EV93 gives Nb₂TiCN₂(110) surface (I4/mmm) (d_slab = 6.5 Å) an electronic DOS in a window of about ±0.2 eV centered on the Fermi energy of 0.478 states/eV per atom. optPBE-vdW predicts that the (010) surface of TiAg2Cu3Al4 (Cm) (6.2 Å film) has an electronic DOS in a window of about ±0.2 eV centered on the Fermi energy of 0.508 states/eV per atom. LDA predicts that Ag₂Pt(101̄1) surface (P3̄m1) (d_slab = 11.4 Å) has an electronic DOS in a window of about ±0.2 eV centered on the Fermi energy of 0.399 states/eV per atom. HSE06 gives MoTiNb₂C₄(100) surface (I4̄m2) (d_slab = 8.8 Å) an electronic DOS in a window of about ±0.2 eV centered on the Fermi energy of 0.372 states/eV per atom. HSE06 predicts that a (101) film of Ta3WMn2 (about 12 Å thick ({310} on the underlying cubic axes), with Co for the outermost Mn) (remark: doubtful: a missing or small moment may come from starting with too little spin, or none) has an electronic DOS in a window of about ±0.2 eV centered on the Fermi energy of 0.529 states/eV per atom. r2SCAN+SOC gives Pd₂PtGe₄ (R3̄m) an electronic DOS in a window of about ±0.2 eV centered on the Fermi energy of 0.337 states/eV per atom. HSE06 predicts that a (001) film of In₂PdSc (~11 Å thick, indexed on the ordered crystal's axes, outermost In replaced by Mg) has an electronic DOS in a window of about ±0.2 eV centered on the Fermi energy of 0.530 states/eV per atom. PBEsol gives CoRhHfSc (F4̄3m) an electronic DOS in a window of about ±0.2 eV centered on the Fermi energy of 0.752 states/eV per atom, an avg. Fermi velocity vF of 4.150 10⁵ m/s, a degree of spin polarisation around EF of 1.45 %, a polycrystalline shear modulus in the Voigt-Reuss-Hill approximation of 45.45 GPa, a Young's modulus (Voigt–Reuss–Hill average) of 124.4 GPa and a C11 of 198.0 GPa. LDA gives ordered Ag₃In₀.₅Al₀.₅(112̄0) surface (R3̄) (d_slab = 3.8 Å) an electronic DOS in a window of about ±0.2 eV centered on the Fermi energy of 0.454 states/eV per atom. r2SCAN gives Zn₆Pt₃Sr₂(101̄0) surface (P6̄2m) (d_slab = 6.7 Å) (remark: doubtful) an electronic DOS in a window of about ±0.2 eV centered on the Fermi energy of 0.413 states/eV per atom. PBEsol predicts that the (11-20) surface of Ni3AuSn6 (R-3m) (8.5 Å film) has an electronic DOS in a window of about ±0.2 eV centered on the Fermi energy of 0.475 states/eV per atom. rMS-RPBEl gives the (010) surface of YZr2Ga (Cmcm) (10.3 Å film) an electronic DOS in a window of about ±0.2 eV centered on the Fermi energy of 1.177 states/eV per atom. HSE06 gives Al₂Ta₃(100) surface (P4/mbm) (d_slab = 6.9 Å) an electronic DOS in a window of about ±0.2 eV centered on the Fermi energy of 0.553 states/eV per atom. LDA predicts that the (001) surface of LiUN2 (I41/amd) (11.0 Å film) has an electronic DOS in a window of about ±0.2 eV centered on the Fermi energy of 1.193 states/eV per atom, a degree of spin polarisation around EF of 90.93 % and a max. atomic spin moment ms of 0.860 μB. optB88-vdW gives Ti₃Se₄(110) surface (C2/m) (d_slab = 13.3 Å) an electronic DOS in a window of about ±0.2 eV centered on the Fermi energy of 0.828 states/eV per atom. LDA gives GaPdMg(101̄0) surface (P6̄2m) (d_slab = 21.3 Å) an electronic DOS in a window of about ±0.2 eV centered on the Fermi energy of 0.355 states/eV per atom. r2SCAN predicts that Ir₂YO₆(112̄0) surface (P3̄1m) (d_slab = 7.8 Å) (remark: not the ground state) has an electronic DOS in a window of about ±0.2 eV centered on the Fermi energy of 0.265 states/eV per atom and a degree of spin polarisation around EF of -52.31 %. PBEsol+SOC gives Co₃Sc₂Si(101̄0) surface (P6₃/mmc) (d_slab = 4.3 Å) an electronic DOS in a window of about ±0.2 eV centered on the Fermi energy of 1.070 states/eV per atom, a max. atomic spin moment ms of 0.993 μB and a largest absolute orbital contribution to an atom's magnetic moment of 0.094 μB. r2SCAN gives InAgAuPd(100) surface (I4̄m2) (d_slab = 4.2 Å) an electronic DOS in a window of about ±0.2 eV centered on the Fermi energy of 0.343 states/eV per atom. vdW-DF-C09 predicts that Ga₂Nb₂Hf(100) surface (P4/mbm) (d_slab = 10.5 Å) has an electronic DOS in a window of about ±0.2 eV centered on the Fermi energy of 1.018 states/eV per atom. PBEsol predicts that the (110) surface of Ta2WMo (P4/mmm) (9.1 Å film) has an electronic DOS in a window of about ±0.2 eV centered on the Fermi energy of 0.850 states/eV per atom. r2SCAN predicts that Rh₃V(111) surface (Pm3̄m) (d_slab = 6.5 Å) has an electronic DOS in a window of about ±0.2 eV centered on the Fermi energy of 1.038 states/eV per atom. r2SCAN gives the (11-20) surface of Ru3Ir2Ni (P3m1) (4.0 Å film) an electronic DOS in a window of about ±0.2 eV centered on the Fermi energy of 1.658 states/eV per atom. OFR2 gives a (001) film of AlCuV (approx. thickness 8 Å, Au instead of the outermost Cu) an electronic DOS in a window of about ±0.2 eV centered on the Fermi energy of 0.694 states/eV per atom. PBEsol gives the (100) surface of MoCoNi2 (I4/mmm) (5.2 Å film) an electronic DOS in a window of about ±0.2 eV centered on the Fermi energy of 1.273 states/eV per atom, a degree of spin polarisation around EF of -26.53 % and a max. atomic spin moment ms of 1.228 μB. LDA+SOC predicts that AgCaSr (I4mm) has an electronic DOS in a window of about ±0.2 eV centered on the Fermi energy of 0.892 states/eV per atom and an avg. Fermi velocity vF of 4.022 10⁵ m/s. r2SCAN predicts that FeTi₂(110) surface (I4/mmm) (d_slab = 8.3 Å) has an electronic DOS in a window of about ±0.2 eV centered on the Fermi energy of 0.761 states/eV per atom. SG4 predicts that the (010) surface of Ti6MoCo5 (Cmmm) (18.8 Å film) has an electronic DOS in a window of about ±0.2 eV centered on the Fermi energy of 0.846 states/eV per atom. mBEEF gives SnAuYCa(110) surface (F4̄3m) (d_slab = 12.9 Å) an electronic DOS in a window of about ±0.2 eV centered on the Fermi energy of 0.388 states/eV per atom. PBEsol predicts that Ru₅Ti₄Ge(101) surface (P4/mmm) (d_slab = 9.0 Å) has an electronic DOS in a window of about ±0.2 eV centered on the Fermi energy of 0.509 states/eV per atom. r2SCAN+D3(BJ)-ATM gives Sn₂ZnSr(010) surface (P2₁/m) (d_slab = 13.5 Å) an electronic DOS in a window of about ±0.2 eV centered on the Fermi energy of 0.303 states/eV per atom. r2SCAN+D3(BJ)-ATM predicts that Ti₅GeSb₂(101) surface (I4/mcm) (d_slab = 4.6 Å) has an electronic DOS in a window of about ±0.2 eV centered on the Fermi energy of 1.160 states/eV per atom.